Task: estimate the DFT-PBEsol result for a (101)-oriented FeCu4Al5 surface in #123 (thickness t = 11.5 Å) (remark: doubtful).
Answer: average nearest-neighbour interatomic distance 2.480 Å, film thickness t from the outermost nuclear positions 10.59 Å and smallest interatomic separation 2.369 Å

Q: What does DFT-PBEsol give for a film with its surfaces parallel to the (100) planes of MoO2 (molybdenum dioxide) (roughly 9 Å in thickness, outermost O sites occupied by S)?
A: The average nearest-neighbour interatomic distance is 2.000 Å, the height difference Δz between the highest and lowest atoms is 9.988 Å and the dNN between a substituted site and the rest of the film is 2.314 Å.

Q: What does DFT-PBEsol give for a (010)-oriented CaZrCo4Si4 surface in #12 (thickness t = 7.6 Å)?
A: The average nearest-neighbour interatomic distance is 2.337 Å, the film thickness t from the outermost nuclear positions is 6.127 Å and the smallest interatomic separation is 2.177 Å.

Task: estimate the DFT-PBE result for the (100) surface of IrCuAl4 in I422 (12.2 Å film).
Answer: average nearest-neighbour interatomic distance 2.512 Å, film thickness t from the outermost nuclear positions 10.90 Å and smallest interatomic separation 2.452 Å

Task: estimate the DFT-PBEsol result for a film with its surfaces parallel to the (010) planes of FeTe2 (iron ditelluride) (roughly 9 Å in thickness, outermost Te sites occupied by S).
Answer: average nearest-neighbour interatomic distance 2.354 Å, height difference Δz between the highest and lowest atoms 7.293 Å and dNN between a substituted site and the rest of the film 2.173 Å

Task: estimate the DFT-PBEsol result for a (110)-oriented TiGeSi surface in #22 (thickness t = 8.4 Å).
Answer: average nearest-neighbour interatomic distance 2.528 Å, film thickness t from the outermost nuclear positions 7.487 Å and smallest interatomic separation 2.484 Å

Q: What does DFT-PBE give for the (11-20) surface of LaLuO3 in P3m1 (3.8 Å film)?
A: The average nearest-neighbour interatomic distance is 2.145 Å, the film thickness t from the outermost nuclear positions is 2.623 Å and the smallest interatomic separation is 2.098 Å.

Task: estimate the DFT-PBEsol result for a film with its surfaces parallel to the (110) planes of TaC (tantalum carbide) (roughly 8 Å in thickness, outermost Ta sites occupied by Nb).
Answer: average nearest-neighbour interatomic distance 2.140 Å, height difference Δz between the highest and lowest atoms 6.295 Å and dNN between a substituted site and the rest of the film 2.085 Å

Task: estimate the DFT-PBE result for a film with its surfaces parallel to the (11-20) planes of MoN (molybdenum mononitride) (roughly 7 Å in thickness, outermost Mo sites occupied by V).
Answer: average nearest-neighbour interatomic distance 2.080 Å, height difference Δz between the highest and lowest atoms 5.469 Å and dNN between a substituted site and the rest of the film 1.987 Å

Q: What does DFT-PBEsol give for a film with its surfaces parallel to the (11-20) planes of ordered Ga0.5Al0.5As (around 8 Å thick, {110} surface in the parent cubic setting, substitutional Sb on the outermost As sites)?
A: The average nearest-neighbour interatomic distance is 2.473 Å, the height difference Δz between the highest and lowest atoms is 7.113 Å and the dNN between a substituted site and the rest of the film is 2.580 Å.

Task: estimate the DFT-PBE result for a (11-20)-oriented GeSiCSn surface in #160 (thickness t = 7.5 Å).
Answer: average nearest-neighbour interatomic distance 2.061 Å, film thickness t from the outermost nuclear positions 6.795 Å and smallest interatomic separation 1.791 Å

Q: What does DFT-PBEsol give for the (001) surface plane of Li (lithium) in #225 (thickness t = 8.6 Å)?
A: The average nearest-neighbour interatomic distance is 3.048 Å, the film thickness t from the outermost nuclear positions is 6.532 Å and the smallest interatomic separation is 3.048 Å.